## adsorbate-free AlN(11-20), reaction Mg(C5H5)2(g) → MgC5H5* + C5H5* (dissociative adsorption; MgC5H5 goes to the N atom and C5H5 to the Al atom) at two top atoms that surface each other across a trough (bare Al and bare N), 1.07 nm² cell
RPBE//r2SCAN+rVV10 results
remark: not checked against measurements; crowded by its periodic images
pre-reaction adsorption energy, negative when bound: -0.22 eV

## AlBr2 adsorbate on Mo(110)
RPBE//rev-vdW-DF2 results
remark: the same calculation in rev-vdW-DF2 missed its lab check; some starts fell apart, so it may be short-lived
formation energy referenced to solid Al and gas-phase HBr and H2: -3.09 eV

## the gas-phase dissociation Y(EtCp)2⁻ → Y(EtCp) + EtCp⁻
ωB97M-V//ωB97X-D3(BJ) results
remark: not checked against measurements; spin-contaminated; a ground state's spin is unsure
dissociation energy D_0: 2.68 eV

## Mg-Ti co-doped wurtzite Al0.67Sc0.33N with 8.33% Mg and 8.33% Ti on the cation sites, stress-free, one quasi-random Al24Sc16Ti4Mg4N48 cell
r2SCAN+rVV10 results
remark: this method missed its lab check
high-frequency dielectric constant perpendicular to the c axis: 5.33
ε_zz^∞ (z ∥ c): 5.71

## oxygen vacancy (V_O) close to the interface between amorphous Al2O3 and amorphous InGaZnO4, 2.5 Å into the amorphous InGaZnO4 from interface 2
HISS results
remark: one site in one model; shallow levels aren't counted; a nearby site is lower; a lower state of another sort isn't counted; a lower structure may be missing
equilibrium charge state for E_F = E_VBM of a-InGaZnO4: 2 e
charge state of lowest formation energy at the conduction band minimum of amorphous InGaZnO4: 0.00 e

## splitting of chemisorbed Al(CH3)3Cl into adsorbed Al(CH3)3 and a chlorine adatom on Al-terminated θ-CuAl2(001)
r2SCAN+rVV10//rev-vdW-DF2 results
remark: this method puts whole depositions too far uphill
ΔE_r (each adsorbed species calculated separately): -0.18 eV

## (0001) face of beta-Si3N4 carrying 6.0 NH2 sites and 6.0 NH sites per nm², band of the less bonded N-H stretch of hydrogen-bonded NH2 bonded to Mo and Si (one mode per cell) at the reacting site after the step Mo(CO)6 → Mo(CO)5* + CO, 1.5 nm² cell
rev-vdW-DF2 results
remark: such values missed their lab check in r2SCAN+rVV10; the product may have lower forms
vibrational frequency in the harmonic approximation: 3326 cm^-1

## the gas-phase reaction SeH(OMe) → Se + MeOH
transition-state theory on CCSD(T)//PBE0-D3(BJ) results
remark: not checked against measurements; the products need a change of spin
log10 of the high-pressure-limit unimolecular rate constant k∞ in s⁻¹ at 200 °C: -5.3
log10 of the high-pressure-limit unimolecular rate constant k∞ in s⁻¹ at 300 °C: -2.1
log10 of the high-pressure-limit unimolecular rate constant k∞ in s⁻¹ at 400 °C: 0.2

## the gas-phase reaction Ag(hfac)(C2H4) → Ag(hfac) + C2H4, hfac: hexafluoroacetylacetonato
CCSD(T)//PBE0-D3(BJ) results
remark: not checked against measurements
BDE at 298 K: 115.4 kJ/mol

## CdS (cadmium sulfide) in P63mc, I2-type BSF on (0001), under 3% tensile strain along the plane's normal, counting the work against that constant stress, repeated every 49 Å
r2SCAN results
remark: not checked against measurements
theoretical BGN: 0.015 eV
VBM shift relative to the perfect crystal: 0.004 eV
ΔE_c relative to the perfect crystal (positive = higher in energy): -0.012 eV

## Ir in Fm-3m, interstitial N paired with Al substituting for Ir, 108-site supercell, 3.24 Å apart, sharing 2 host neighbours, N beside 4 Ir
r2SCAN results
remark: not checked against measurements; the interaction reaches far, so further shells and periodic images may matter
E_bind (> 0 attractive, < 0 repulsive): -0.009 eV

## an O vacancy in amorphous In-Ga oxide (In:Ga = 1:1), mean over samples
DD-PBE0 results
remark: a learned potential made the glass; not checked against measurements
long-range migration barrier from the lowest-energy site, charge state +2: 1.47 eV